First-principles data

r2SCAN shifted to the HSE06 gap predicts that CsAgAc2F8 [P2/m, No. 10] has a zero-frequency electronic refractive index of 1.53, a high-frequency dielectric constant of 2.35, a refractive index at 589 nm of 1.54, a birefringence Δn at long wavelengths of 0.008, an optical birefringence at 589 nm of 0.008 and an Abbe value of 81.
r2SCAN shifted to the HSE06 gap gives Na2CaMg(PO4)2 [P21/c] a zero-frequency electronic refractive index of 1.61, a high-frequency dielectric constant of 2.58, a refractive index at 589 nm of 1.62, a birefringence Δn at long wavelengths of 0.006, an optical birefringence at 589 nm of 0.006 and an Abbe value of 78.
r2SCAN+rVV10 shifted to the HSE06 gap predicts that Ca3SbAs [Pmmn, No. 59] has a zero-frequency electronic refractive index of 2.92, a high-frequency dielectric constant of 8.51, a refractive index at 589 nm of 3.89, a birefringence Δn at long wavelengths of 0.117, an optical birefringence at 589 nm of 0.911 and an absorption threshold for vertical transitions at α = 1 μm⁻¹ of 1.73 eV.
r2SCAN+rVV10 shifted to the HSE06 gap gives C12H8F2N2 [P21/c] a zero-frequency electronic refractive index of 1.90, a high-frequency dielectric constant of 3.62, a refractive index at 589 nm of 2.03, a birefringence Δn at long wavelengths of 0.598, an optical birefringence at 589 nm of 0.773 and an Abbe value of 7.6.
r2SCAN shifted to the HSE06 gap predicts that Na2Ag2US4 [C2/m, No. 12] has a zero-frequency electronic refractive index of 2.28, a high-frequency dielectric constant of 5.20, a refractive index at 589 nm of 2.41, a birefringence Δn at long wavelengths of 0.190, an optical birefringence at 589 nm of 0.261 and an absorption threshold for vertical transitions at α = 1 μm⁻¹ of 2.70 eV.
r2SCAN+U+rVV10 shifted to the HSE06 gap predicts that Cs2VI4Br2 [P-1, No. 2] has a zero-frequency electronic refractive index of 2.38, a high-frequency dielectric constant of 5.68, a refractive index at 589 nm of 1.94, a birefringence Δn at long wavelengths of 0.264, an optical birefringence at 589 nm of 0.276 and an absorption threshold for vertical transitions at α = 1 μm⁻¹ of 1.14 eV.
r2SCAN+rVV10 shifted to the HSE06 gap gives LaGaSe2 [Pmc21] a zero-frequency electronic refractive index of 3.29, a high-frequency dielectric constant of 10.8, a refractive index at 589 nm of 4.21, a birefringence Δn at long wavelengths of 0.208, an optical birefringence at 589 nm of 0.787 and an absorption threshold for vertical transitions at α = 1 μm⁻¹ of 1.63 eV.
r2SCAN+U shifted to the HSE06 gap gives MgVSiO5 [Cc, No. 9] a zero-frequency electronic refractive index of 1.92, a high-frequency dielectric constant of 3.68, a refractive index at 589 nm of 1.97, a birefringence Δn at long wavelengths of 0.193, an optical birefringence at 589 nm of 0.219 and an Abbe value of 26.
r2SCAN shifted to the HSE06 gap gives Tb3OsO7 [Cmcm, No. 63] a zero-frequency electronic refractive index of 2.21, a high-frequency dielectric constant of 4.88, a refractive index at 589 nm of 2.34, a birefringence Δn at long wavelengths of 0.116, an optical birefringence at 589 nm of 0.234 and an absorption threshold for vertical transitions at α = 1 μm⁻¹ of 2.66 eV.
r2SCAN+rVV10 shifted to the HSE06 gap gives C28H32N2Si2 [P-1] a zero-frequency electronic refractive index of 1.84, a high-frequency dielectric constant of 3.39, a refractive index at 589 nm of 1.95, a birefringence Δn at long wavelengths of 0.584, an optical birefringence at 589 nm of 0.790 and an absorption threshold for vertical transitions at α = 1 μm⁻¹ of 3.23 eV.
r2SCAN shifted to the HSE06 gap predicts that Tb2Si2O7 [P-1, No. 2] has a zero-frequency electronic refractive index of 1.78, a high-frequency dielectric constant of 3.16, a refractive index at 589 nm of 1.79, a birefringence Δn at long wavelengths of 0.029, an optical birefringence at 589 nm of 0.030 and an Abbe value of 64.
r2SCAN+U shifted to the HSE06 gap predicts that Pb2MnWO6 [Fm-3m, No. 225] has a zero-frequency electronic refractive index of 2.47, a high-frequency dielectric constant of 6.09, a refractive index at 589 nm of 2.59, an absorption threshold for vertical transitions at α = 1 μm⁻¹ of 2.75 eV, a calculated offset of the absorption onset above the band gap of 0.26 eV and an absorption threshold for vertical transitions at α = 10 μm⁻¹ of 4.19 eV.
r2SCAN shifted to the HSE06 gap gives Re3S4Cl [P2_1/c, No. 14] a zero-frequency electronic refractive index of 2.83, a high-frequency dielectric constant of 8.02, a refractive index at 589 nm of 3.12, a birefringence Δn at long wavelengths of 0.176, an optical birefringence at 589 nm of 0.278 and an absorption threshold for vertical transitions at α = 1 μm⁻¹ of 2.62 eV.
r2SCAN+rVV10 shifted to the HSE06 gap gives PmYCl3 [C2/m] a zero-frequency electronic refractive index of 2.75, a high-frequency dielectric constant of 7.54, a refractive index at 589 nm of 2.10, a birefringence Δn at long wavelengths of 0.296, an optical birefringence at 589 nm of 0.937 and an absorption threshold for vertical transitions at α = 1 μm⁻¹ of 1.26 eV.
r2SCAN shifted to the HSE06 gap predicts that Nd2MoO4(SeO3)2 [P-1, No. 2] has a zero-frequency electronic refractive index of 1.97, a high-frequency dielectric constant of 3.90, a refractive index at 589 nm of 2.02, a birefringence Δn at long wavelengths of 0.052, an optical birefringence at 589 nm of 0.054 and an Abbe value of 33.
r2SCAN shifted to the HSE06 gap predicts that Rb3ScTa2O8 [P-3m1, No. 164] has a zero-frequency electronic refractive index of 1.77, a high-frequency dielectric constant of 3.14, a refractive index at 589 nm of 1.80, a birefringence Δn at long wavelengths of 0.043, an optical birefringence at 589 nm of 0.045 and an Abbe value of 44.